First-principles data

With r2SCAN+rVV10, we obtain for F-43m InAs(110) on Fd-3m Si(110), fit 2 a work of separation W$_{sep}$ of 1.66 J/m2, a smallest cross-interface atomic separation of 2.36 Å and an interface dipole of -0.654 eV.
With r2SCAN+rVV10, we obtain for a MgTe(10$\bar{1}$0)/CaTe(100) stack a work of separation W$_{sep}$ of 0.373 J/m2, a smallest cross-interface atomic separation of 2.97 Å and an interface dipole of 1.22 eV.